Within PBEsol, Si: silicon with 2 Pd and 1 H added, in charge state +1, structure 5cdf53 is found to have an E_rel (start = 0) of -0.42 eV.